Formula, Symmetry, Case, Functional, Result
CoUC2, Amm2, no spin, r²SCAN, mass per unit volume 11.40 g cm⁻³; cohesive energy per atom 6.36 eV/atom; DOS at EF 2.305 per eV per atom
HfTaC2, R-3m, -, r²SCAN, "r2SCAN logarithmically averaged phonon energy ħω_log 27.9 meV; r2SCAN London penetration depth λL in the clean limit 38 nm; ξ0 (clean limit, r2SCAN) 200 nm; relative spread of the superconducting gap Δk across the Fermi surface in r2SCAN 31 %; λ⟨ω²⟩ (r2SCAN) 1215 meV²"